Computed values

## Rb2NaMoF6 in Fm-3m
GW (G0W0 from r2SCAN) results
theoretical smallest direct gap: 6.50 eV
theoretical Eg^SOC: 6.27 eV
separation of the spin-resolved valence band edges Ev↑ and Ev↓: 4.82 eV
magnitude of the conduction-band-edge exchange splitting: 0.15 eV
Z_VBM: 0.82
quasi-particle pole strength at the conduction band bottom: 0.89

## KHo2CuSe4 in Cmcm, orthorhombic
r2SCAN+rVV10 results
remark: 4f levels left out
dE_g/dP: -35.5 meV/GPa
theoretical dE_g/d ln V: 1.88 eV
theoretical derivative of the smallest direct gap with respect to ln V: 1.26 eV
B: 53.0 GPa